First-principles data

Calculations on P1 Ta1 (No. 187) ((0001) in-plane biaxial strain of +1.2%) with r2SCAN yield a density of states within about 0.2 eV of the Fermi level of 0.150 states/eV per atom, an energy relative to the unstrained cell of 4.472 meV/atom and a mean in-plane stress, positive in tension of 3.857 GPa.
With r2SCAN, we obtain for Hf1 N3 Nb1 Zr1 (No. 107) ((001) in-plane biaxial strain of +1.6%) a density of states within about 0.2 eV of the Fermi level of 0.339 states/eV per atom, an energy relative to the unstrained cell of 12.03 meV/atom and a mean in-plane stress, positive in tension of 10.03 GPa.
With PBE, we obtain for Fe3 Mn1 Pd2 Pt2 (No. 47) a density of states within about 0.2 eV of the Fermi level of 1.077 states/eV per atom, a spin polarisation near the Fermi level of -41.72 % and a largest spin moment on one atom of 3.194 μB.
Calculations on WAs (I41md) with PBEsol yield a density of states within about 0.2 eV of the Fermi level of 0.628 states/eV per atom, a mean Fermi velocity of 4.102 10⁵ m/s, a shear modulus (Hill average) of 86.61 GPa, a Young's modulus (Hill average) of 229.9 GPa, an elastic constant C11 of 332.7 GPa and an elastic constant C12 of 199.4 GPa.
With r2SCAN, we obtain for C2 Si1 W1 (No. 186) (ε_biax = -3% in the (0001) plane, all other strains zero) a density of states within about 0.2 eV of the Fermi level of 0.408 states/eV per atom.
With PBE, we obtain for Ge1 Mo1 Si1 (No. 107) a density of states within about 0.2 eV of the Fermi level of 0.154 states/eV per atom and a mean Fermi velocity of 4.234 10⁵ m/s.
Calculations on perovskite MgCNi3 ((001) in-plane biaxial strain of -2.4%) with PBEsol yield a density of states within about 0.2 eV of the Fermi level of 0.827 states/eV per atom, an energy relative to the unstrained cell of 16.20 meV/atom and a mean in-plane stress, positive in tension of -10.62 GPa.
With PBE, we obtain for Sb1 Sn1 (No. 53) ((001) in-plane biaxial strain of -1%) (remark: doubtful: the k-mesh, or the interpolation on it, may be too coarse) a density of states within about 0.2 eV of the Fermi level of 0.551 states/eV per atom.
With PBEsol, we obtain for BaCrSb2 (I4/mmm) (remark: not the ground state) a density of states within about 0.2 eV of the Fermi level of 0.531 states/eV per atom, a spin polarisation near the Fermi level of 70.92 % and a largest spin moment on one atom of 3.619 μB.
With PBEsol, we obtain for Zr3SiO4 (Imm2) a density of states within about 0.2 eV of the Fermi level of 0.323 states/eV per atom.
With PBE+D3(BJ), we obtain for I2 P2 Sb1 V1 (No. 187) a density of states within about 0.2 eV of the Fermi level of 0.569 states/eV per atom.
Calculations on Cd3 Se1 Te2 (No. 164) (at a pressure of 1 GPa) with optB86b-vdW yield a density of states within about 0.2 eV of the Fermi level of 0.342 states/eV per atom.
Calculations on C1 Si1 V2 (No. 166) (fixed Ta2CSi cell) with vdW-DF-cx yield a density of states within about 0.2 eV of the Fermi level of 1.126 states/eV per atom and a mean Fermi velocity of 2.698 10⁵ m/s.
With LDA, we obtain for body-centered tetragonal Sn (No. 139) (ε_biax = +2.4% in the (110) plane, all other strains zero) a density of states within about 0.2 eV of the Fermi level of 0.524 states/eV per atom, a mean Fermi velocity of 15.10 10⁵ m/s and a mean in-plane stress, positive in tension of 2.704 GPa.
With rSCAN, we obtain for C1 Nb1 Si1 W1 (No. 160) ((0001) in-plane biaxial strain of +3.6%) a density of states within about 0.2 eV of the Fermi level of 0.653 states/eV per atom and a mean Fermi velocity of 3.919 10⁵ m/s.
Calculations on Nb1 Re1 S4 (No. 187) (at a pressure of 2 GPa) with PBEsol yield a density of states within about 0.2 eV of the Fermi level of 0.743 states/eV per atom.
With PBE, we obtain for C3 Mo2 Nb3 Ta1 (No. 156) a density of states within about 0.2 eV of the Fermi level of 0.405 states/eV per atom.
Calculations on Mn2PtNi5 (P4/mmm) (-3% uniaxial strain along [100]) with BLYP yield a density of states within about 0.2 eV of the Fermi level of 0.946 states/eV per atom, a spin polarisation near the Fermi level of 7.82 % and a largest spin moment on one atom of 3.150 μB.
Calculations on Pb1 V3 (No. 194) (fixed V3Sn cell) with PBEsol yield a density of states within about 0.2 eV of the Fermi level of 1.338 states/eV per atom.
Calculations on Ge1 Pt1 Ru3 Si3 (No. 6) (fixed PtNi3GeSi3 cell) with PBE yield a density of states within about 0.2 eV of the Fermi level of 0.617 states/eV per atom.
With PBE, we obtain for Co6 Mo1 Ti1 (No. 123) a density of states within about 0.2 eV of the Fermi level of 0.977 states/eV per atom.
With r2SCAN, we obtain for Co7 Fe1 (No. 123) a density of states within about 0.2 eV of the Fermi level of 0.662 states/eV per atom, a spin polarisation near the Fermi level of -62.16 % and a largest spin moment on one atom of 2.832 μB.
With PBEsol, we obtain for Ru9Rh (P-6m2) a density of states within about 0.2 eV of the Fermi level of 0.830 states/eV per atom.
Calculations on NbPt2S2Te4 (P3m1) (+1% biaxial strain in the (0001) plane) with PBE+D3(BJ) yield a density of states within about 0.2 eV of the Fermi level of 0.586 states/eV per atom, an energy relative to the unstrained cell of 1.609 meV/atom and a mean in-plane stress, positive in tension of 1.151 GPa.
Calculations on Hf1 O6 Ru1 Sr2 (No. 123) with PBE yield a density of states within about 0.2 eV of the Fermi level of 0.238 states/eV per atom, a spin polarisation near the Fermi level of -65.87 % and a largest spin moment on one atom of 1.393 μB.
With PBE, we obtain for B8 AlP ((0001) in-plane biaxial strain of -0.5%) a density of states within about 0.2 eV of the Fermi level of 0.174 states/eV per atom, a mean Fermi velocity of 5.617 10⁵ m/s, an energy relative to the unstrained cell of 0.450 meV/atom and a mean in-plane stress, positive in tension of -1.125 GPa.
With rSCAN, we obtain for N2 Nb1 Ta1 (No. 12) a density of states within about 0.2 eV of the Fermi level of 0.338 states/eV per atom.
Calculations on Ag (Fm-3m) with SCAN (remark: doubtful) yield a density of states within about 0.2 eV of the Fermi level of 0.257 states/eV per atom.
Calculations on Co2 Fe2 Ni1 Pd1 (No. 8) with LDA (remark: doubtful) yield a density of states within about 0.2 eV of the Fermi level of 0.927 states/eV per atom and a spin polarisation near the Fermi level of -63.21 %.
Calculations on rhombohedral Sb (No. 166) (strained +4.5% in shear between [0001] and [1-100]) with WC (remark: doubtful: the k-mesh, or the interpolation on it, may be too coarse) yield a density of states within about 0.2 eV of the Fermi level of 0.109 states/eV per atom.
With LDA, we obtain for a sheet of S2 Se2 Sn1 Zr1 (strained +1.2% along both in-plane axes) a density of states within about 0.2 eV of the Fermi level of 0.181 states/eV per atom.
Calculations on In4 Pb1 Si1 (No. 160) with r2SCAN+rVV10 yield a density of states within about 0.2 eV of the Fermi level of 0.382 states/eV per atom.